Computed values

| formula | symmetry | system | method | remark | result | lab value |
|---|---|---|---|---|---|---|
| Ba2ScTaO6 | P4/mmm | - | DFT-LDA | without LO-TO splitting | top zone-centre optical mode 763 1/cm | - |
| Fe | I4/mmm | - | SCAN | - | electronic density of states near the Fermi level (within about 0.4 eV) 1.061 states/eV per atom; largest local magnetic moment (spin contribution) 2.180 Bohr magnetons | Fe (fcc, Fm-3m): ordered moment 0.7 μB (for Fe, metastable fcc phase) |
| ordered Pd<sub>2</sub>Ge<sub>0.5</sub>Si<sub>0.5</sub> | Pmmn, No. 59 | - | DFT (PBEsol) | - | electronic density of states near the Fermi level (within about 0.4 eV) 0.458 states/eV per atom | - |
| titanium ditelluride | - | two-dimensional (2D) nanosheet | revPBE | - | electronic density of states near the Fermi level (within about 0.2 eV) 0.477 states/eV per atom | - |
| W10GeSi5 | Fmm2 | +2.4% uniaxial strain along [010] | r²SCAN+rVV10 | - | electronic density of states near the Fermi level (within about 0.4 eV) 0.522 states/eV per atom | - |
| Y<sub>3</sub>Al<sub>2</sub>InN<sub>6</sub> | P31m, No. 157 | - | DFT-LDA | doubtful: it includes the strain energy of another functional's geometry | formation energy -1.4 eV/atom | - |
| MnCoPt3Ni3 | P-4m2 | - | PET-OMat-S (machine-learned potential) | - | lowest q = 0 optical phonon frequency ν<sub>opt</sub> (minus sign if imaginary) 86.74 1/cm | - |
| Ba3Ti2SnO9 | P4/mmm | +2.4% biaxial strain in the (100) plane | DFT (PBE) | - | lattice parameter c 12.49 Å; calculated density 6.101 g/cm^3; avg. NN distance r<sub>NN</sub> 2.196 Å; shortest Ba–neighbor distance in the first coordination shell 2.851 Å; longest Ba–neighbour distance in the first coordination sphere 3.023 Å; strain component in the direction normal to (100) -1.528 % | - |